DFT results

Crystal; Symmetry; System; Theory; Remark; Surface energy [J/m2]
(0 0 1)-oriented Y₇Zn₂H₁₀ surface; #139; -; r²SCAN; -; 1.5
Cs12TiPb5Sn3S4; P1; (110) surface; r2SCAN+rVV10; -; 0.2
Ti3NbMn6Al2; P3m1; (10-10) surface; r²SCAN; -; 2.1
(0001)-oriented Ca₂La₃V₃O₁₃ surface; #176; -; r²SCAN; -; 0.7
(1 1 1)-oriented Hf₃Ni₈Zn₅ surface; #221; NSP calculation; GGA-PBEsol; -; 2.1
(1 0 1̄)-oriented BiInSe₂ surface; #12; -; r2SCAN+rVV10; -; 0.4
(1 1 3)-oriented CuMnFeO₄ surface; #91; -; r²SCAN; may be polar; 1.2
Ba2Mn2O5; C2; (110) surface; r²SCAN; may be polar; 1.0
(3 1 1̄)-oriented Co₅Ni₂ surface; #12; -; r²SCAN; -; 2.3
(112̄2)-oriented LaGaAl surface; #187; -; r²SCAN; -; 1.1
(0 2 1)-oriented RbPO₃ surface; #63; -; r²SCAN; perhaps lowered by a distortion; 0.1
(1 1 0)-oriented Tc₂SBr₂Cl₄ surface; #12; -; r2SCAN+rVV10; perhaps lowered by a distortion; 0.4
(2 0 1)-oriented MgMn₂N₂ surface; #12; -; r²SCAN; -; 1.3
(0 0 1)-oriented Ca₂ReO₄ surface; #61; -; r²SCAN; -; 1.0
Nb4BeSi; P4/mcc; (210) surface; r²SCAN; -; 2.9
(1 1 3̄)-oriented double perovskite Ca₂ScSbO₆ surface; -; -; r²SCAN; -; 1.5
Co3Ni4Pt; P4/mmm; (100) surface; LDA; -; 2.8
(1 0 1)-oriented CuAuGa₂Al₂ surface; #99; -; r²SCAN; -; 1.1
(3 0 1)-oriented Ti₂TcO₆ surface; #44; -; r²SCAN; -; 0.9
(1 1 1̄)-oriented ordered SrMg₁.₅Zn₀.₅P₂ surface; #6; -; r²SCAN; -; 0.6
(112̄0)-oriented PaSc₃Ir₃PtSb₃Te surface; #160; -; r²SCAN; -; 1.4
(0 1 0)-oriented MoB₂O₆ surface; #31; -; r²SCAN; perhaps lowered by a distortion; 0.2
(011̄2)-oriented Ag₂GaIO₆ surface; #148; -; r2SCAN+rVV10; -; 0.8
NaTcO(AsO₄); #15; (1 0 1̄) slab; r²SCAN; may be polar; 0.7
(213̄1)-oriented ZrNb₂MnFe₄ surface; #160; -; r²SCAN; -; 2.5
(011̄1)-oriented LiSr₆Ca₄Cr₆O₂₆ surface; #147; -; r²SCAN; -; 0.7
(1 0 5)-oriented ordered Na₀.₈Li₀.₂H surface; #71; -; r²SCAN; -; 0.2
(0 0 1)-oriented Y₃CuTe₅ surface; #8; -; r²SCAN; -; 0.4
(0 3 1)-oriented Lu₂Zr₂O₇ surface; #38; -; r²SCAN; -; 0.9
(0 1 0)-oriented MgV₃Si₂O₈ surface; #63; -; r2SCAN+U; may be polar; 1.7
(1 1 2)-oriented MnGa surface; #141; -; r²SCAN; -; 1.1
(2 0 1)-oriented K₂MnV₂O₇ surface; #113; -; r2SCAN+U; perhaps lowered by a distortion; 0.5